Computed values

Compound	Space group	Case	Functional	Remark	Result
B4NP2As	R3m	-	PBEsol	without LO-TO splitting	ω_max(Γ) 976 cm⁻¹
YPd₂Ga	P6₃/mmc, No. 194	pressure: 9 GPa	PBEsol	-	density of electronic states g(E) within roughly 0.2 eV on either side of the Fermi level 0.505 states/eV per atom
CoSnCl₅F	P1, No. 1	pressure: 2 GPa	PET-OMat-S (machine-learned potential)	without LO-TO splitting	ω_max(Γ) 391 cm⁻¹
InHSe	P1̄, No. 2	-	rev-vdW-DF2	-	atomic volume 25.3 Å³ per atom
Rb₂LiYBr₆	Fm3̄m, No. 225	in the Rb₂LiYCl₆ lattice	LDA	-	computed bandgap energy 3.62 eV
Ca₃ZnO₄	Pm, No. 6	-	BLYP	doubtful	directionally averaged hole effective mass (harmonic mean) 1.797 m_0
Pb₂SeTe	P4/nmm, No. 129	-	r²SCAN	-	unit cell dimension a 4.504 Å; c-axis length 12.72 Å; mass per unit volume 7.991 g/cm3; average distance from each atom to its closest neighbor 3.100 Å
VIrGe	F4̄3m, No. 216	-	r²SCAN	-	E_f -0.56 eV atom⁻¹